Simulation summary

Crystal, Space group, Theory, Result
rhombohedral KIO3 (potassium iodate), R3, r2SCAN, average QTAIM atomic volume of K 20.2 Å^3; average QTAIM atomic volume of I 16.0 Å^3; average QTAIM atomic volume of O 17.6 Å^3
triclinic C16H14N4O2S, P-1, r2SCAN+rVV10, atomic volume 9.3 Å3/atom
orthorhombic V6Fe5Ru, Immm, r2SCAN, mean net atomic charge of V from Bader analysis 0.85 e; mean net atomic charge of Fe from Bader analysis -0.72 e; mean net atomic charge of Ru from Bader analysis -1.51 e
CsRbSn2Bi2, P3m1, r2SCAN+rVV10, formation energy -0.37 eV per atom